Calculated properties

Compound, System, Functional, Remark, Result
antipolar o-Hf0.5Zr0.5O2 (Pbca) with 3.12% Ca cation substitution compensated by 1.56% vacancies on the O sublattice, "epitaxially strained to the (111) plane of the polar phase at 0% biaxial strain, in its own lowest-energy orientation, single Zr16Hf15CaO63 SQS", r2SCAN+rVV10, -, ECN(Ca) 6.0; mean bond length around Ca 2.306 angstrom; ECN(Hf) 6.7; mean bond length around Hf 2.130 angstrom; ECN(Zr) 6.7; mean bond length around Zr 2.150 angstrom
antipolar o-ZrO2 (Pbca) with 3.12% Ca cation substitution compensated by 1.56% vacancies on the O sublattice, "epitaxially strained to the (001) plane of the polar phase at -3% biaxial strain, in its own lowest-energy orientation, single Zr31CaO63 SQS", r2SCAN+rVV10, -, ECN(Ca) 6.0; mean bond length around Ca 2.299 angstrom; ECN(Zr) 6.7; mean bond length around Zr 2.139 angstrom; ECN(O) 3.4; mean bond length around O 2.139 angstrom
monoclinic (P21/c) HfO2 with Ca on 3.12% of the cation sites and compensating vacancies on 1.56% of the O sites, "clamped to the polar phase's (111) plane at -2% biaxial strain, in its own lowest orientation, one quasi-random Hf31CaO63 cell", r2SCAN+rVV10, the monoclinic phase is strongly distorted, ECN(Ca) 5.7; mean bond length around Ca 2.254 angstrom; ECN(Hf) 6.3; mean bond length around Hf 2.108 angstrom; ECN(O) 3.3; mean bond length around O 2.113 angstrom
antipolar o-HfO2 (Pbca) with 6.25% of cation sites occupied by Ca and 6.25% by Mo, "unstressed, disorder represented by a single Hf28Ca2Mo2O64 quasirandom cell", r2SCAN+rVV10, -, ECN(Ca) 6.8; mean bond length around Ca 2.295 angstrom; ECN(Hf) 6.7; mean bond length around Hf 2.130 angstrom; ECN(Mo) 6.5; mean bond length around Mo 1.977 angstrom